First-principles data

## bare Cu(111) surface, surface Cu atom (bonded to 9 Cu, and to C of the adsorbate; level with the adsorbate-free surface's top heavy atom) beside intact adsorbed HCHO, coverage 1.14 × 10¹⁴ cm⁻²
RPBE ΔSCF on r2SCAN+rVV10 geometries results
Cu 2p3/2 core-electron binding energy (CEBE) from EF on a scale anchored to one measured line: 932.95 eV
copper 2p3/2 core-electron binding energy shift (ΔCEBE) from the same level in the substrate: 0.14 eV